First-principles data

otherwise H-terminated Si(001)-2×1, band of the twist of BH2 bonded to Ge and Si (mixed with the wag of H bonded to B and Si; one mode per cell) at the reacting site after the step B2H6(g) → BH3* + BH3(g) (at the two atoms of one dimer (bare Si and bare Ge)), computational cell 2.4 nm² in area; DFT (PBEsol) (remark: not checked against measurements; the product may have lower forms); I_IR per cell (E ⊥ surface) 0.0 km/mol
α-cristobalite SiO2(101) with 4.9 single silanols per nm², band of the bend of OH bonded to Si (mixed with the Si-O stretch of OH bonded to Si; the lower in wavenumber of 2 such; 4 modes per cell) at the reacting site before the step O-H* + SiMe3Cl → O-SiMe2Cl* + CH4, 1.6 nm² cell; r2SCAN+rVV10 (remark: not checked against measurements); I_IR per cell (E ⊥ surface) 400 km/mol